Formula; Symmetry; System; Functional; Result
In; I4/mmm; +1.5% biaxial strain in the (001) plane, other dimensions held; PBEsol+SOC; "D(E) averaged from about 0.2 eV below to about 0.2 eV above E_F 0.447 states/eV per atom; average Fermi velocity 14.69 10⁵ m/s"
Co3NiAl4; Im-3m; -; DFT-PBEsol; "density ρ 6.256 g cm⁻³; mean nearest-neighbour distance 2.455 Å; a-axis length 5.670 Å; Ni–neighbour distance averaged over the 8 closest atoms 2.455 Å; Co–neighbour distance averaged over the 8 closest atoms 2.455 Å"
ScGaN2; R-3m; -; PW91; CBM effective mass 0.51 mₑ
Ag3Rh; Pm-3m; -; SCAN; volume per atom 16.1 Å³ per atom